{"formula": "non-crystalline In-Ga oxide of metal composition In:Ga = 2:1", "case": "In atom (bonded to 6 O; 2.50 Å from the defect) at an O vacancy holding two H (charge +2; as one H on metal and a hydroxyl; the missing O was bonded to 4 In; nearest metals In at 2.1 Å, In at 2.2 Å, In at 2.5 Å, In at 2.6 Å and Ga at 3.6 Å)", "xc": "LAK on r2SCAN geometries", "remark": "such values missed their lab check, which had only other elements; a learned potential made the glass", "C_Q (e²qQ/h) of ¹¹⁵In [MHz]": -269}